A (110) slab of Cu3Au-type Pt3In was studied in r²SCAN, where its surface energy equals 1.6 J m-2.

A (511) slab of intermetallic Dy4NiZn (F-43m, No. 216) (spin-restricted) was studied in r²SCAN, where its surface energy equals 1.2 J m-2.

Within r²SCAN, a (11-20) slab of barium orthothiophosphate (P-3m1, No. 164) is found to have a surface energy of 0.3 J m-2.

Within r²SCAN, the (01-11) surface of Y3ZnIn2 (P-3m1) is found to have a surface energy of 1.1 J m-2.

Within r²SCAN, a (110) slab of tetragonal PbVO3 is found to have a surface energy of 0.7 J m-2.

Within r²SCAN, the (100) surface of Ga8Sb7P (F-43m) is found to have a surface energy of 0.8 J m-2.

Within r²SCAN, a (110) slab of intermetallic TaIr2Zn (I4/mmm, No. 139) is found to have a surface energy of 2.8 J m-2.

Within r²SCAN, a (10-12) slab of strontium aluminum nitride Sr3AlN3 (P63/m, No. 176) is found to have a surface energy of 0.8 J m-2.

A (111) slab of titanium zinc nitride Ti3Zn2N (P4132, No. 213) was studied in r²SCAN, where its surface energy equals 2.1 J m-2.

Within r²SCAN, the (01-12) surface of dolomite CaMg(CO3)2 (R-3) is found to have a surface energy of 0.7 J m-2.

A (112) slab of intermetallic Ag6Al5 (Cm, No. 8) was studied in r²SCAN, where its surface energy equals 0.7 J m-2.

Within r²SCAN, a (0001) slab of tistarite (titanium(III) oxide) is found to have a surface energy of 1.8 J m-2.

A (01-18) slab of rubidium indium bromide RbInBr2 (R-3m, No. 166) was studied in r2SCAN+rVV10 (remark: perhaps lowered by a distortion), where its surface energy equals 0.2 J m-2.

Within r²SCAN, a (102) slab of osmium sesquisilicide (P-4c2, No. 116) (remark: may be polar) is found to have a surface energy of 2.0 J m-2.

Within r2SCAN+rVV10, the (111) surface of Sb6O13 (Cm) (remark: may be polar) is found to have a surface energy of 1.2 J m-2.

Within r²SCAN, a (01-12) slab of palladium zirconium fluoride PdZrF6 (Fm-3m, No. 225) is found to have a surface energy of 0.4 J m-2.

Within r²SCAN, the (201) surface of Ti6Ga2N (P4/mmm) is found to have a surface energy of 2.0 J m-2.

A (211) slab of BeZnSi2P4 (I-42m, No. 121) was studied in r²SCAN, where its surface energy equals 1.2 J m-2.

The (101) surface of KLi2As (Pmmn) was studied in r²SCAN, where its surface energy equals 0.4 J m-2.

A (110) slab of lanthanum titanium nitride La2TiN3 (Cmcm, No. 63) was studied in r²SCAN (remark: perhaps lowered by a distortion), where its surface energy equals 0.9 J m-2.

Within r2SCAN+rVV10, a (110) slab of intermetallic LaSnBi (P4/nmm, No. 129) (remark: perhaps lowered by a distortion) is found to have a surface energy of 0.6 J m-2.

Within r²SCAN, a (110) slab of intermetallic Mg5In3 (Fmmm, No. 69) is found to have a surface energy of 0.5 J m-2.

Within r²SCAN, the (0001) surface of Ca2PF (R-3m) (remark: perhaps lowered by a distortion) is found to have a surface energy of 0.3 J m-2.

The (211) surface of cubic perovskite BaNbO3 (Pm-3m) was studied in r²SCAN, where its surface energy equals 1.5 J m-2.